{"formula": "BaCs₂I₄", "sg": "#12", "xc": "r2SCAN+rVV10", "nearest neighbours (Ba–I) [Å]": 3.40, "nearest neighbours (Cs–I) [Å]": 3.87}
{"formula": "TiInCuS₄", "sg": "#74", "xc": "DFT-r2SCAN", "nearest neighbours (Cu–S) [Å]": 2.29, "nearest neighbours (Ti–S) [Å]": 2.46, "nearest neighbours (In–S) [Å]": 2.56}
{"formula": "NiZnAl4", "sg": "I41/amd", "xc": "DFT-r2SCAN", "nearest neighbours (Ni–Al) [Å]": 2.44, "nearest neighbours (Zn–Al) [Å]": 2.56}
{"formula": "Pt₁₄CrZr", "sg": "#123", "xc": "DFT-r2SCAN", "nearest neighbours (Pt–Pt) [Å]": 2.76, "nearest neighbours (Cr–Pt) [Å]": 2.77, "nearest neighbours (Zr–Pt) [Å]": 2.78}
{"formula": "UO(AsO4)", "sg": "C2/c", "xc": "r2SCAN+U", "nearest neighbours (As–O) [Å]": 1.68, "nearest neighbours (U–O) [Å]": 2.07}
{"formula": "InSr₃O", "sg": "#15", "xc": "r2SCAN+rVV10", "nearest neighbours (Sr–O) [Å]": 2.38, "nearest neighbours (Sr–In) [Å]": 3.43}
{"formula": "HoScO3", "sg": "Pnma", "xc": "DFT-r2SCAN", "nearest neighbours (Sc–O) [Å]": 2.07, "nearest neighbours (Ho–O) [Å]": 2.21}
{"formula": "C12H10Cl2NNaO5", "sg": "P-1", "xc": "r2SCAN+rVV10", "nearest neighbours (O–H) [Å]": 0.98, "nearest neighbours (N–H) [Å]": 1.05, "nearest neighbours (C–H) [Å]": 1.08, "nearest neighbours (C–O) [Å]": 1.24, "nearest neighbours (C–N) [Å]": 1.34, "nearest neighbours (C–C) [Å]": 1.37}
{"formula": "Zn₂CuNi₉", "sg": "#123", "xc": "DFT-r2SCAN", "nearest neighbours (Ni–Cu) [Å]": 2.47, "nearest neighbours (Ni–Ni) [Å]": 2.47, "nearest neighbours (Ni–Zn) [Å]": 2.49}
{"formula": "Zr₂Y", "sg": "#63", "xc": "DFT-r2SCAN", "nearest neighbours (Zr–Zr) [Å]": 3.16, "nearest neighbours (Y–Zr) [Å]": 3.29}
{"formula": "Ta₆PaCl₁₈", "sg": "#148", "xc": "r2SCAN+rVV10", "nearest neighbours (Ta–Cl) [Å]": 2.45, "nearest neighbours (Pa–Cl) [Å]": 2.66}
{"formula": "Fr₃SbH₂", "sg": "#2", "xc": "r2SCAN+rVV10", "nearest neighbours (Sb–H) [Å]": 1.74, "nearest neighbours (Fr–H) [Å]": 3.13}
{"formula": "K₅SbO₅", "sg": "#5", "xc": "DFT-r2SCAN", "nearest neighbours (Sb–O) [Å]": 1.92, "nearest neighbours (K–O) [Å]": 2.53}
{"formula": "GaV₂Ti₂", "sg": "#12", "xc": "DFT-r2SCAN", "nearest neighbours (V–V) [Å]": 2.52, "nearest neighbours (Ti–V) [Å]": 2.63, "nearest neighbours (V–Ga) [Å]": 2.75}
{"formula": "CuLi₆F₁₂", "sg": "#148", "xc": "DFT-r2SCAN", "nearest neighbours (Cu–F) [Å]": 1.78, "nearest neighbours (Li–F) [Å]": 1.91}
{"formula": "InMg₂Ba₃", "sg": "#65", "xc": "DFT-r2SCAN", "nearest neighbours (Ba–In) [Å]": 3.66, "nearest neighbours (Ba–Mg) [Å]": 3.76}
{"formula": "NiMn₃As₂", "sg": "#26", "xc": "DFT-r2SCAN", "nearest neighbours (Ni–As) [Å]": 2.38, "nearest neighbours (Mn–As) [Å]": 2.43}
{"formula": "C15H14N2OS", "sg": "P-1", "xc": "r2SCAN+rVV10", "nearest neighbours (H–N) [Å]": 1.02, "nearest neighbours (C–H) [Å]": 1.08, "nearest neighbours (C–O) [Å]": 1.22, "nearest neighbours (C–N) [Å]": 1.34, "nearest neighbours (C–C) [Å]": 1.39, "nearest neighbours (C–S) [Å]": 1.68}
{"formula": "Y2RhAl3", "sg": "P63/mmc", "xc": "DFT-r2SCAN", "nearest neighbours (Rh–Al) [Å]": 2.68, "nearest neighbours (Y–Al) [Å]": 3.13}
{"formula": "V₆InSe₈", "sg": "#2", "xc": "DFT-r2SCAN", "nearest neighbours (V–Se) [Å]": 2.50, "nearest neighbours (In–Se) [Å]": 3.30}
{"formula": "Al₂Ag₅La", "sg": "#71", "xc": "DFT-r2SCAN", "nearest neighbours (Ag–Al) [Å]": 2.57, "nearest neighbours (La–Al) [Å]": 3.29}
{"formula": "C₁₈H₂₆N₄O₁₂Zn", "sg": "#2", "xc": "r2SCAN+rVV10", "nearest neighbours (N–Zn) [Å]": 2.04}
{"formula": "Rh₂LaP", "sg": "#63", "xc": "DFT-r2SCAN", "nearest neighbours (Rh–P) [Å]": 2.31, "nearest neighbours (La–Rh) [Å]": 2.96}
{"formula": "Np₃GaTl₂O₁₂", "sg": "#12", "xc": "DFT-r2SCAN", "nearest neighbours (Np–O) [Å]": 1.90, "nearest neighbours (Ga–O) [Å]": 1.95, "nearest neighbours (Tl–O) [Å]": 2.85}
{"formula": "Ir₃CrV", "sg": "#2", "xc": "DFT-r2SCAN", "nearest neighbours (V–Ir) [Å]": 2.57, "nearest neighbours (Cr–Ir) [Å]": 2.59}
{"formula": "YMgAu4", "sg": "C2/m", "xc": "DFT-r2SCAN", "nearest neighbours (Mg–Au) [Å]": 2.87, "nearest neighbours (Y–Au) [Å]": 3.00}
{"formula": "Ni₂CaP₂", "sg": "#164", "xc": "DFT-r2SCAN", "nearest neighbours (Ni–P) [Å]": 2.19, "nearest neighbours (Ca–P) [Å]": 2.89}
{"formula": "PtKPS₄", "sg": "#140", "xc": "r2SCAN+rVV10", "nearest neighbours (P–S) [Å]": 2.06, "nearest neighbours (Pt–S) [Å]": 2.33, "nearest neighbours (K–S) [Å]": 3.27}
{"formula": "NbHf₅", "sg": "#189", "xc": "DFT-r2SCAN", "nearest neighbours (Hf–Hf) [Å]": 3.07, "nearest neighbours (Hf–Nb) [Å]": 3.07}
{"formula": "K₂SbCl₅", "sg": "#14", "xc": "r2SCAN+rVV10", "nearest neighbours (Sb–Cl) [Å]": 2.41, "nearest neighbours (K–Cl) [Å]": 3.11}
{"formula": "InNi₂Nd₂", "sg": "#127", "xc": "DFT-r2SCAN", "nearest neighbours (Ni–Ni) [Å]": 2.46, "nearest neighbours (Nd–Ni) [Å]": 2.90, "nearest neighbours (Ni–In) [Å]": 3.01}
{"formula": "NpNiLaO₆", "sg": "#163", "xc": "r2SCAN+U", "nearest neighbours (Np–O) [Å]": 2.01, "nearest neighbours (Ni–O) [Å]": 2.07, "nearest neighbours (La–O) [Å]": 2.44}